NaBaBO3 (space group C2/m, #12)
functional: SevenNet-0 (machine-learned potential)
E_form: -2.56 eV per atom

PdRu7Si4 (space group I-42m), on the lattice of PdPt7Si4
functional: HSE12
electronic density of states near the Fermi level (within about 0.4 eV): 0.689 states/eV per atom

In2GaAsSb2 (space group P-4m2, #115), at p = 8 GPa
functional: PET-MAD-S 1.6 (machine-learned potential)
V/N: 27.1 A^3/atom

LiInO2 (space group P3m1)
functional: PET-OMAD-S (machine-learned potential)
remark: without LO-TO splitting
highest phonon wavenumber at q = 0 (without LO–TO splitting): 580 cm^-1